Computed values

## clean Au(111), ordered monolayer of the phosphonic acid C6H7O3P (R-PO(OH)2 → RPO3H* + ½ H2, R = phenyl), molecular coverage 4.58 nm⁻², 2 per periodic cell
optB88-vdW on rev-vdW-DF2 geometries results
remark: not checked against measurements; without the herringbone reconstruction
SAM formation energy per molecule vs the unfunctionalized surface and gas-phase precursor (negative if exothermic): -1.10 eV

## indium incorporated at one Al lattice site 1.1 Å beneath the Al3Ta(110) surface (Al-terminated)
RPBE on rescaled rev-vdW-DF2 geometries results
remark: the same calculation in rev-vdW-DF2 missed its lab check on pure metals
substitution energy of In for Al (In referenced to gas-phase InH3 minus 3/2 H2, Al to solid Al): -0.85 eV
energy of segregation from the corresponding site 4.0 Å deep to this site (negative if favorable): -0.49 eV

## a-InGaZnO4 (low density, 5.24 g/cc), In atom (neighbours O at 2.10, 2.21, 2.27, 2.27, 2.27 and 2.43 Å; H at 2.31 Å; nearest metal Zn at 3.01 Å; 2.31 Å from the defect) at an O vacancy holding one H (charge 0; as H on metal; the missing O was bonded to 2 In and 1 Zn; nearest metals In at 1.8 Å, In at 1.9 Å, Zn at 2.2 Å, Zn at 2.5 Å and In at 3.5 Å)
r2SCAN results
remark: a learned potential made the glass; this form is never the stable one in HSE06
site-projected s spin magnetisation (PAW sphere): 0.006 electrons
on-site p spin magnetisation within the PAW radius: 0.003 electrons
atomic d spin population ρd within the PAW radius: 0.001 electrons

## layered hexagonal (held flat) AlN with B on 20.8% of the cation sites, stress-free, one quasi-random Al38B10N48 cell
r2SCAN+rVV10 results
V/N_cation: 18.67 Å3
lattice constant ratio (c/a): 1.448

## 2L BN (parallel, Ab/Bc), +1% equibiaxial strain, bottom-up stacking notation, uppercase anions
rev-vdW-DF2 results
remark: not checked against measurements
potential step (top vacuum minus bottom vacuum): 140.2 mV
wavenumber of the rigid-layer shear mode: 35.3 1/cm
interlayer breathing frequency ωLB in the rigid-layer model: 85.6 1/cm
atom-averaged electrostatic potential of the upper layer minus that of the lower layer: 135.9 mV

## tetragonal P42/nmc Hf0.5Zr0.5O2 with La substituting 6.25% of the cation sites and charge-compensating vacancies on 1.56% of the O sites, lattice-matched to the polar phase's (111) plane under +3% biaxial strain, own minimum-energy orientation, cation disorder from a single Hf15Zr15La2O63 SQS
r2SCAN results
remark: the same calculation in r2SCAN+rVV10 missed its lab check; the tetragonal cell is distorted, and is tetragonal only on average
⟨ε^S⟩, static relative permittivity: 34.6
static permittivity normal to the film at fixed strain, with its fourfold axis at about 55° to the film's normal: 32.7
minimum principal value of the static relative permittivity tensor at fixed strain: 24.8
intermediate principal low-frequency dielectric constant at constant strain, ionic plus electronic: 34.3
highest principal static relative permittivity at constant strain: 44.8

## Ge, S on a lattice site paired with an O interstitial defect (S_Ge–O_i), at the measured lattice, charge 0, atom: S with 3 Ge at 2.32 to 2.41 Å and 1 O at 2.91 Å, part of the defect
PBEsol ΔSCF on r2SCAN geometries results
remark: such values missed their lab check, which had only other elements; one k-point can split like atoms by about 0.3 eV; less sure, as charge may have moved towards the hole
S 2p core-level binding energy shift relative to substitutional S on the Ge site in charge state 0: -0.14 eV

## the aqueous cleavage of the Hf-N bond of Hf(NH2)3-NHHf(NH2)3 (a cluster model of a nitrogen-rich nitride of Hf) by acid hydrolysis with H3O⁺, 3 further explicit waters, etchant at 1 mol/L, hydrolysis
ωB97M-V/SMD//B3LYP-D4 results
remark: this method missed its lab check; includes the metal's uptake of water; the metal may hold too few waters; forms with a further bridge, which can be much lower, were left out
reactant complex (RC) electronic energy relative to infinitely separated reactants: -620.8 kJ/mol
electronic energy of the Hf–N bond-breaking TS with respect to the isolated reactants: -562.8 kJ/mol
electronic energy of the post-reactive complex measured from the reactants at infinite separation: -585.1 kJ/mol

## quartz (SiO2) in P3221, no. 154, Si-site Zn (ZnSi), charge -1, spin 1/2, about C2 symmetry, nucleus: Zn with 4 O at 1.84 to 1.86 Å, part of the defect, 1.84 Å from the atom with the most spin
HSE06 results
remark: the isotropic part lacks core polarization
principal component of A(⁶⁷Zn) with the smallest absolute value: -43.8 MHz
principal component of A(⁶⁷Zn) with the second-largest absolute value: -49.6 MHz
⁶⁷Zn principal hyperfine coupling constant (largest in magnitude): -99.9 MHz

## α-As2Te3 in C2/m, Si on Te's site, on the 4i site with 3 As neighbours at a mean 2.82 Å
r2SCAN+rVV10 with HSE06 band edges results
remark: a further charge may be stable; a lower state may be missing; this method missed its lab check
most positive stable charge: 0.00 e
lowest stable charge state: -2 e

## reaction Ta((CH3)3CN)* → Ta(CH3C(CH2)(CH3)N)* + H* on N-terminated ε-TaN(10-11)
r2SCAN+rVV10//rev-vdW-DF2 results
remark: this method puts whole depositions too far uphill
reaction energy at infinite separation of the adsorbed species: -1.06 eV

## Ga-Zn-O in the amorphous phase (Ga:Zn at. ratio 1:1), Zn atom (neighbours O at 1.91, 2.00, 2.06 and 2.09 Å; nearest metal Zn at 2.66 Å; 4.35 Å from the defect) at an O vacancy (charge +1; the missing O was bonded to 2 Ga and 2 Zn; nearest metals Ga at 1.7 Å, Zn at 2.0 Å, Ga at 2.5 Å, Zn at 2.7 Å and Zn at 2.9 Å)
r2SCAN results
remark: not checked against measurements; a learned potential made the glass; the isotropic part lacks core polarization; this form is never the stable one in HSE06
⁶⁷Zn Fermi contact coupling constant: 10.0 MHz
principal value of A(⁶⁷Zn) with the smallest magnitude: 9.6 MHz
intermediate-magnitude ⁶⁷Zn A-tensor principal component: 9.7 MHz
principal ⁶⁷Zn hyperfine coupling constant of largest magnitude: 10.5 MHz

## Zn-site-doped ZnO (P63mc, [Y]/([Y]+[Zn]) = 6.25%, N_Y = 2.6×10²¹ cm⁻³), periodic neutral impurities, r2SCAN lattice of the undoped host, spin-orbit coupling neglected
LAK on r2SCAN geometries results
remark: the same calculation in HSE06 missed its lab check
ΔEBM (pristine host, rigid-band model, equal electron density): 1.965 eV
optical effective mass of the undoped host in the rigid-band approximation at the same electron concentration: 0.579 m_e
unscreened plasma energy of the undoped host in the rigid-band approximation at the same electron concentration: 2.51 eV

## ordered Hf0.5Zr0.5O2 in Pc, no. 7, Hf-site Ti paired with a H interstitial defect (Ti_Hf–H_i), polar orthorhombic phase, Hf and Zr in alternate (001) planes, charge +1, C1 symmetry, local vibrational mode: the 2nd highest of 2, a bend or wag of H across its bond to O
RPBE at r2SCAN's lattice results
harm. freq.: 898 1/cm

## bare Cu(111), reaction [C6H5N]H* + RuO4 → [C6H5N]ORuO2(OH)* at a full inhibitor layer of aniline (bound by aniline → C6H6N* + ½ H2; 5.4 per nm²), less one molecule per cell,, 1.48 nm² cell
optB88-vdW//r2SCAN+rVV10 results
remark: not checked against measurements
apparent barrier (transition state vs. separated reactants): 0.21 eV
reaction energy from the separated reactants to the adsorbed products: -1.54 eV

## Si(111), with one H on each top Si atom, etch step (*Si)2Si(OH)2 + H2O(g) + H2O(g) → (*Si)Si(OH)3 + *SiH + H2O(g) (H2O breaking the Si-Si back bond, with a second H2O as the proton's relay; once the site has reacted with 1 H2O), 1.15 nm² cell
RPBE//r2SCAN+rVV10 results
remark: r2SCAN+rVV10 missed its lab check on barriers; a higher saddle may lie on the way; other bonds change too
Ea from an intermediate: 1.86 eV
energy of the transition state relative to the isolated reactants: 1.43 eV
Ea,reverse relative to an intermediate: 1.59 eV

## gas-phase dissociative ionization e⁻ + PtMe(cod) → Pt(cod)⁺ + CH3 + 2 e⁻, cod: 1,5-cyclooctadiene
PBE0-D3(BJ)//ωB97X-D3(BJ) results
remark: not checked against measurements
thermochemical onset at 0 K: 8.54 eV

## surface reaction CH3CH_ads → CH2CH_ads + H_ads on single-crystal Mo(111)
optB88-vdW//rev-vdW-DF2 results
remark: the same calculation in rev-vdW-DF2 missed its lab check
Ea from the adsorbed reactant: 0.29 eV

## amorphous In-Ga-Zn-O (In:Ga:Zn = 1:2:1), O atom (of a hydroxyl; neighbours In at 2.12 Å (which has 6 O), In at 2.31 Å (6 O); H at 0.967 Å; 0.97 Å from the defect) at interstitial H (charge +1; as a hydroxyl; nearest metals In at 2.7 Å, Ga at 2.9 Å, In at 2.9 Å, Ga at 3.2 Å and Ga at 3.3 Å)
r2SCAN results
remark: such values missed their lab check; a learned potential made the glass; includes a lasting rearrangement of the glass
¹⁷O C_Q: -6.56 MHz
ηQ: 0.23

## HCHO* -> HCO* + H* on RhSi(011) with the MnP structure, Si-terminated, in the b < a < c setting
optB88-vdW//rev-vdW-DF2 results
remark: not checked against measurements
reaction energy at infinite separation of the adsorbed species: 0.40 eV

## hydroxylated monoclinic ZrO2(-111) facet bearing 4.5 bridging OH groups per square nanometer, bis(ethylcyclopentadienyl)ruthenium adsorbed on a full inhibitor layer of acetylacetone (enol) (bound by Hacac + OH* → C5H7O2* + H2O; 3.0 per nm²), less one molecule per cell,, slab cell with a surface area of 1.33 nm²
HSE06-D3(BJ)//r2SCAN+rVV10 results
remark: not checked against measurements; the reference layer relaxed to a lower form
molecular adsorption energy (negative if bound): -1.14 eV

## Mo2N(001) slab (β phase, Mo/N termination) with MoNF4 adsorbed
RPBE//rev-vdW-DF2 results
remark: the same calculation in rev-vdW-DF2 missed its lab check
reaction energy to form it from solid molybdenum and gaseous HF, NH3 and H2: -3.65 eV

## the reaction Ir(EtCp)(cod)* → Ir(cyclo[CCH2CH2CHCHCH2CH2CH])(EtCp)* + H* on Ir(111), cod: 1,5-cyclooctadiene
optB88-vdW//rev-vdW-DF2 results
remark: the same calculation in rev-vdW-DF2 missed its lab check
Ea from the adsorbed reactant: 0.58 eV
apparent activation energy relative to the gas-phase reactant: -0.88 eV

## pre-abstraction complex for ZnCl2 + SiH3 → ZnCl + SiH3Cl (gas phase), multiplicity: doublet
ωB97M-V//ωB97X-D3(BJ) results
remark: not checked against measurements
ΔH(298 K) relative to separated reactants: -27.0 kJ/mol